Crystal; Space group; Theory; Hole effective mass (harmonic mean over directions) [m0]
Ga4S3Te; Cm, no. 8; r2SCAN+D3(BJ); 0.440